With DFT-HSE06, we obtain for In6AlP3As4 (R3m) (at 3 GPa) a density of states within about 0.4 eV of the Fermi energy of 0.319 states/eV per atom.
With r²SCAN+rVV10, we obtain for filled skutterudite LaRu<sub>4</sub>Sb<sub>12</sub> a density of states within about 0.4 eV of the Fermi energy of 0.496 states/eV per atom.
With SOGGA, we obtain for Sn<sub>4</sub>Zn<sub>2</sub>S<sub>3</sub>Se<sub>3</sub> (C2/m, no. 12) (pressure: 4.5 GPa) a density of states within about 0.4 eV of the Fermi energy of 0.186 states/eV per atom.
With optB88-vdW, we obtain for GeSn3S7Te (P3m1) (on the lattice of HfSn3S7Te) a density of states within about 0.4 eV of the Fermi energy of 0.178 states/eV per atom.